We ran collision-limit rate theory on CCSD(T)//ωB97X-D3(BJ) on the gas-phase ligand exchange InCp + AlCl3 → InCl + AlCpCl2 (remark: not checked against measurements; no saddle was found, and the real rate may be far lower; one step's saddle wasn't found in DFT) and found that its upper limit to log₁₀ k at 100 °C (high-pressure limit, k in cm³ molecule⁻¹ s⁻¹) is -15.5, its upper limit to log₁₀ k at 200 °C (high-pressure limit, k in cm³ molecule⁻¹ s⁻¹) is -14.1, its upper limit to log₁₀ k at 300 °C (high-pressure limit, k in cm³ molecule⁻¹ s⁻¹) is -13.1 and its upper limit to log₁₀ k at 400 °C (high-pressure limit, k in cm³ molecule⁻¹ s⁻¹) is -12.5.
When the gas-phase protolysis Al(N(CH3)2)3 + HCl → Al(N(CH3)2)2Cl + HN(CH3)2 is calculated with collision theory for hard spheres 5 Å across (remark: not checked against measurements; no saddle was found, and the real rate may be far lower; the pair may be trapped as a complex), the upper limit to log₁₀ k at 100 °C (high-pressure limit, k in cm³ molecule⁻¹ s⁻¹) is -9.4, the upper limit to log₁₀ k at 200 °C (high-pressure limit, k in cm³ molecule⁻¹ s⁻¹) is -9.3, the upper limit to log₁₀ k at 300 °C (high-pressure limit, k in cm³ molecule⁻¹ s⁻¹) is -9.3 and the upper limit to log₁₀ k at 400 °C (high-pressure limit, k in cm³ molecule⁻¹ s⁻¹) is -9.3.
When the gas-phase ligand exchange MoO2F2 + Al(CH3)2Cl → MoO2ClF + Al(CH3)2F is calculated with collision-limit rate theory on ωB97M-V//ωB97X-D3(BJ) (remark: not checked against measurements; no saddle was found, and the real rate may be far lower), the upper limit to log₁₀ k at 100 °C (high-pressure limit, k in cm³ molecule⁻¹ s⁻¹) is -9.5, the upper limit to log₁₀ k at 200 °C (high-pressure limit, k in cm³ molecule⁻¹ s⁻¹) is -9.5, the upper limit to log₁₀ k at 300 °C (high-pressure limit, k in cm³ molecule⁻¹ s⁻¹) is -9.5 and the upper limit to log₁₀ k at 400 °C (high-pressure limit, k in cm³ molecule⁻¹ s⁻¹) is -9.4.
We ran collision-limit rate theory on CCSD(T)//ωB97X-D3(BJ) on the gas-phase ligand exchange AlCl3 + BH3 → AlHCl2 + BH2Cl (remark: not checked against measurements; no saddle was found, and the real rate may be far lower) and found that its upper limit to log₁₀ k at 100 °C (high-pressure limit, k in cm³ molecule⁻¹ s⁻¹) is -15.1, its upper limit to log₁₀ k at 200 °C (high-pressure limit, k in cm³ molecule⁻¹ s⁻¹) is -13.6, its upper limit to log₁₀ k at 300 °C (high-pressure limit, k in cm³ molecule⁻¹ s⁻¹) is -12.7 and its upper limit to log₁₀ k at 400 °C (high-pressure limit, k in cm³ molecule⁻¹ s⁻¹) is -12.0.
We ran collision theory for hard spheres 5 Å across on the gas-phase oxidative addition RhCp(CO) + Si2H6 → Rh(SiH3)2Cp(CO) (remark: not checked against measurements; no saddle was found, and the real rate may be far lower; may be far slower at low pressure) and found that its upper limit to log₁₀ k at 100 °C (high-pressure limit, k in cm³ molecule⁻¹ s⁻¹) is -9.5, its upper limit to log₁₀ k at 200 °C (high-pressure limit, k in cm³ molecule⁻¹ s⁻¹) is -9.4, its upper limit to log₁₀ k at 300 °C (high-pressure limit, k in cm³ molecule⁻¹ s⁻¹) is -9.4 and its upper limit to log₁₀ k at 400 °C (high-pressure limit, k in cm³ molecule⁻¹ s⁻¹) is -9.4.
When the gas-phase protolysis ZnCl2 + HN(CH3)2 → Zn(N(CH3)2)Cl + HCl is calculated with collision-limit rate theory on PBE0-D3(BJ)//ωB97X-D3(BJ) (remark: the same calculation in ωB97M-V missed its lab check on rates; no saddle was found, and the real rate may be far lower), the upper limit to log₁₀ k at 100 °C (high-pressure limit, k in cm³ molecule⁻¹ s⁻¹) is -25.5, the upper limit to log₁₀ k at 200 °C (high-pressure limit, k in cm³ molecule⁻¹ s⁻¹) is -22.1, the upper limit to log₁₀ k at 300 °C (high-pressure limit, k in cm³ molecule⁻¹ s⁻¹) is -19.9 and the upper limit to log₁₀ k at 400 °C (high-pressure limit, k in cm³ molecule⁻¹ s⁻¹) is -18.3.
When the gas-phase protolysis CoCl2 + HI → CoClI + HCl is calculated with collision-limit rate theory on CCSD(T)//ωB97X-D3(BJ) (remark: the same calculation in ωB97M-V missed its lab check on rates; no saddle was found, and the real rate may be far lower), the upper limit to log₁₀ k at 100 °C (high-pressure limit, k in cm³ molecule⁻¹ s⁻¹) is -9.6, the upper limit to log₁₀ k at 200 °C (high-pressure limit, k in cm³ molecule⁻¹ s⁻¹) is -9.5, the upper limit to log₁₀ k at 300 °C (high-pressure limit, k in cm³ molecule⁻¹ s⁻¹) is -9.5 and the upper limit to log₁₀ k at 400 °C (high-pressure limit, k in cm³ molecule⁻¹ s⁻¹) is -9.4.
When the gas-phase ligand exchange Ta(CH3)3Cl2 + Al(CH3)3 → Ta(CH3)4Cl + Al(CH3)2Cl is calculated with collision-limit rate theory on ωB97M-V//ωB97X-D3(BJ) (remark: not checked against measurements; no saddle was found, and the real rate may be far lower), the upper limit to log₁₀ k at 100 °C (high-pressure limit, k in cm³ molecule⁻¹ s⁻¹) is -11.3, the upper limit to log₁₀ k at 200 °C (high-pressure limit, k in cm³ molecule⁻¹ s⁻¹) is -10.6, the upper limit to log₁₀ k at 300 °C (high-pressure limit, k in cm³ molecule⁻¹ s⁻¹) is -10.2 and the upper limit to log₁₀ k at 400 °C (high-pressure limit, k in cm³ molecule⁻¹ s⁻¹) is -9.9.
When the gas-phase ligand exchange TiI4 + Al(CH3)2Cl → TiClI3 + Al(CH3)2I is calculated with collision-limit rate theory on PBE0-D3(BJ)//ωB97X-D3(BJ) (remark: not checked against measurements; no saddle was found, and the real rate may be far lower), the upper limit to log₁₀ k at 100 °C (high-pressure limit, k in cm³ molecule⁻¹ s⁻¹) is -9.7, the upper limit to log₁₀ k at 200 °C (high-pressure limit, k in cm³ molecule⁻¹ s⁻¹) is -9.7, the upper limit to log₁₀ k at 300 °C (high-pressure limit, k in cm³ molecule⁻¹ s⁻¹) is -9.6 and the upper limit to log₁₀ k at 400 °C (high-pressure limit, k in cm³ molecule⁻¹ s⁻¹) is -9.6.
When the gas-phase protolysis CuI + HCOOH → Cu(HCOO) + HI is calculated with collision-limit rate theory on r²SCAN-D4//ωB97X-D3(BJ) (remark: the same calculation in ωB97M-V missed its lab check on rates; no saddle was found, and the real rate may be far lower), the upper limit to log₁₀ k at 100 °C (high-pressure limit, k in cm³ molecule⁻¹ s⁻¹) is -21.8, the upper limit to log₁₀ k at 200 °C (high-pressure limit, k in cm³ molecule⁻¹ s⁻¹) is -19.2, the upper limit to log₁₀ k at 300 °C (high-pressure limit, k in cm³ molecule⁻¹ s⁻¹) is -17.5 and the upper limit to log₁₀ k at 400 °C (high-pressure limit, k in cm³ molecule⁻¹ s⁻¹) is -16.4.
We ran collision-limit rate theory on PW6B95-D3(BJ)//ωB97X-D3(BJ) on the gas-phase ligand exchange TaBr5 + Al(CH3)2Cl → TaBr4Cl + Al(CH3)2Br (remark: not checked against measurements; no saddle was found, and the real rate may be far lower) and found that its upper limit to log₁₀ k at 100 °C (high-pressure limit, k in cm³ molecule⁻¹ s⁻¹) is -9.8, its upper limit to log₁₀ k at 200 °C (high-pressure limit, k in cm³ molecule⁻¹ s⁻¹) is -9.7, its upper limit to log₁₀ k at 300 °C (high-pressure limit, k in cm³ molecule⁻¹ s⁻¹) is -9.7 and its upper limit to log₁₀ k at 400 °C (high-pressure limit, k in cm³ molecule⁻¹ s⁻¹) is -9.6.
When the ligand-exchange channel of the gas-phase ScCl<sub>3</sub> + SiH<sub>3</sub>N(CH<sub>3</sub>)<sub>2</sub> reaction leading to Sc(N(CH<sub>3</sub>)<sub>2</sub>)Cl<sub>2</sub> + SiH<sub>3</sub>Cl is calculated with collision-limit rate theory on CCSD(T)//ωB97X-D3(BJ) (remark: not checked against measurements; no saddle was found, and the real rate may be far lower; the pair may be trapped as a complex), the upper limit to log₁₀ k at 100 °C (high-pressure limit, k in cm³ molecule⁻¹ s⁻¹) is -15.4, the upper limit to log₁₀ k at 200 °C (high-pressure limit, k in cm³ molecule⁻¹ s⁻¹) is -14.2, the upper limit to log₁₀ k at 300 °C (high-pressure limit, k in cm³ molecule⁻¹ s⁻¹) is -13.4 and the upper limit to log₁₀ k at 400 °C (high-pressure limit, k in cm³ molecule⁻¹ s⁻¹) is -12.9.
When the gas-phase insertion ScCl3 + SiF2 → Sc(SiClF2)Cl2 is calculated with collision-limit rate theory on r²SCAN-D4//ωB97X-D3(BJ) (remark: the same calculation in ωB97M-V missed its lab check on rates; no saddle was found, and the real rate may be far lower; one step's saddle wasn't found in DFT; may be far slower at low pressure; the bond is only partly broken in the product), the upper limit to log₁₀ k at 100 °C (high-pressure limit, k in cm³ molecule⁻¹ s⁻¹) is -9.5, the upper limit to log₁₀ k at 200 °C (high-pressure limit, k in cm³ molecule⁻¹ s⁻¹) is -9.4, the upper limit to log₁₀ k at 300 °C (high-pressure limit, k in cm³ molecule⁻¹ s⁻¹) is -9.4 and the upper limit to log₁₀ k at 400 °C (high-pressure limit, k in cm³ molecule⁻¹ s⁻¹) is -9.4.
When the gas-phase ligand exchange Nb(CH3O)5 + BH3 → NbH(CH3O)4 + BH2OCH3 is calculated with collision theory for hard spheres 5 Å across (remark: not checked against measurements; no saddle was found, and the real rate may be far lower), the upper limit to log₁₀ k at 100 °C (high-pressure limit, k in cm³ molecule⁻¹ s⁻¹) is -9.2, the upper limit to log₁₀ k at 200 °C (high-pressure limit, k in cm³ molecule⁻¹ s⁻¹) is -9.2, the upper limit to log₁₀ k at 300 °C (high-pressure limit, k in cm³ molecule⁻¹ s⁻¹) is -9.1 and the upper limit to log₁₀ k at 400 °C (high-pressure limit, k in cm³ molecule⁻¹ s⁻¹) is -9.1.
When the gas-phase ligand exchange RuCp2 + Al(CH3)3 → Ru(CH3)Cp + Al(CH3)2Cp is calculated with collision-limit rate theory on r²SCAN-D4//ωB97X-D3(BJ) (remark: not checked against measurements; no saddle was found, and the real rate may be far lower; one step's saddle wasn't found in DFT), the upper limit to log₁₀ k at 100 °C (high-pressure limit, k in cm³ molecule⁻¹ s⁻¹) is -47.5, the upper limit to log₁₀ k at 200 °C (high-pressure limit, k in cm³ molecule⁻¹ s⁻¹) is -38.8, the upper limit to log₁₀ k at 300 °C (high-pressure limit, k in cm³ molecule⁻¹ s⁻¹) is -33.2 and the upper limit to log₁₀ k at 400 °C (high-pressure limit, k in cm³ molecule⁻¹ s⁻¹) is -29.2.
When the ligand redistribution Zn(C<sub>2</sub>H<sub>5</sub>)<sub>2</sub>(g) + AlI<sub>3</sub>(g) → Zn(C<sub>2</sub>H<sub>5</sub>)I(g) + Al(C<sub>2</sub>H<sub>5</sub>)I<sub>2</sub>(g) is calculated with collision theory for hard spheres 5 Å across (remark: not checked against measurements; no saddle was found, and the real rate may be far lower), the upper limit to log₁₀ k at 100 °C (high-pressure limit, k in cm³ molecule⁻¹ s⁻¹) is -9.6, the upper limit to log₁₀ k at 200 °C (high-pressure limit, k in cm³ molecule⁻¹ s⁻¹) is -9.6, the upper limit to log₁₀ k at 300 °C (high-pressure limit, k in cm³ molecule⁻¹ s⁻¹) is -9.6 and the upper limit to log₁₀ k at 400 °C (high-pressure limit, k in cm³ molecule⁻¹ s⁻¹) is -9.5.